DFT results

bare W(110), surface W atom (bonded to 10 W, and to Cl of the adsorbate; level with the adsorbate-free surface's top heavy atom; one of 4 alike) beside reacted BCl3 (split into BCl (on W) and 2 × Cl (on W)), coverage 0.88 per nm²; r2SCAN ΔSCF on r2SCAN+rVV10 geometries (remark: its lab check passed, but had no case like this; other products may be lower); binding energy of the W 4f7/2 photoemission line (zero at the Fermi level, calibrated using one measured line) 31.21 eV; EB(W 4f7/2) − EB(substrate W 4f7/2) -0.18 eV; W 4f7/2 BE shift from the substrate line (initial-state part only) -0.02 eV; ΔBE_final(W 4f7/2) vs. substrate peak -0.16 eV